C on O's site with added H near the interface of amorphous HfO2 on amorphous InGaZn4O7, 6.2 Å into the amorphous InGaZn4O7 from interface 1 | r²SCAN (remark: one site in one model; includes a wider rearrangement of the stack; an unsure charge correction; not checked against measurements) | binding energy versus interstitial H 5.8 Å into amorphous InGaZn4O7, positive if bound, p-type limit with E_F at the a-InGaZn4O7 VBM: 0.26 eV | binding energy relative to interstitial H 5.8 Å into amorphous InGaZn4O7, bound positive, midgap Fermi level of amorphous InGaZn4O7: 0.26 eV | binding energy relative to interstitial H 5.8 Å into amorphous InGaZn4O7, bound positive, Fermi level at the amorphous InGaZn4O7 conduction band edge: 0.26 eV